formula  symmetry  system  method  cleavage energy [J/m2]
SbVC2  R3m  freestanding sheet, layer number N = 1  PBE+D3(BJ)  0.4
HfSSe  P21/m  sheet, 3 layers  r²SCAN+D3(BJ)  0.3
HfSTe  P3m1  freestanding sheet, 2 layers thick  rev-vdW-DF2  0.4
ordered GaSe0.5S0.5  P3m1  freestanding sheet, 2 layers thick  MACE-MPA-0+D3(BJ) (machine-learned potential)  0.4